- F diffusion along the coincidence interface of Rh(111) with N-terminated TiN(111), matched at 16:13 surface cells, rotated by 13.9°, TiN strained by -0.4% and -0.4%: DFT-PBEsol (remark: the same calculation in r2SCAN missed its lab check; an idealized interface; metastable, as the host can rebuild around the defect; some host atoms leave their sites in the lowest form) relative energy of interstitial F, referenced to the most stable F state there 1.45 eV
- F diffusion along the coincidence interface of Rh(111) with N-terminated WC-type TaN(0001), matched at 16:13 surface cells, rotated by 13.9°, TaN strained by 1.5% and 1.5%: RPBE (remark: the same calculation in r2SCAN missed its lab check; an idealized interface; some host atoms leave their sites in the lowest form; the defect probably lies lower away from the interface) relative energy of interstitial F, referenced to the most stable F state there 2.42 eV